rev-vdW-DF2 gives the surface reaction SiCl<sub>2</sub>I* → SiCl<sub>2</sub>* + I* on the Ni-terminated δ-Ni<sub>2</sub>Si(100) surface (axes b < a < c) a breaking Si-I bond distance at the TS of 3.70 Å, a magnitude of the TS imaginary frequency with the slab atoms held fixed of 33 cm-1, a net atomic Bader charges summed over the adsorbate in the transition state of -0.16 e and a zero-point energy contribution to the forward activation barrier of -0.01 eV. ωB97M-V without VV10//ωB97X-D3(BJ) predicts that gaseous TeH(iPr) (name: hydrido(isopropyl)tellurium) has a molecular dipole moment of 1.49 D. r2SCAN+rVV10 predicts that La in place of Zr at the 180° domain wall on (100) in polar orthorhombic (Pca21) ZrO2 (with the tetragonal pattern reversed and the polar layers in register, charge -1, defect at (0, 0, 0) of the non-polar parent's cell, one defect per 51 Å² of wall, wall moving with oxygen crossing the cation plane) (remark: not checked against measurements; uncorrected for its images' field, which can attract the wall) has an activation energy of the single wall step that crosses the defect, taken in the easier direction of 0.012 eV, an E<sub>a</sub> for the wall step through the defect, harder direction of 0.256 eV, a maximum cumulative energy rise as the domain wall passes the defect, easier direction of 0.447 eV and a ΔE<sub>barrier</sub> for the DW to pass the defect, overall, harder direction of 0.507 eV. B2GP-PLYP-D3(BJ)//ωB97X-D3(BJ) gives dissociative electron attachment to gas-phase Be(OH)<sub>2</sub> producing Be(OH)⁻ and OH (remark: not checked against measurements) a 0 K thermochemical threshold energy of 5.16 eV.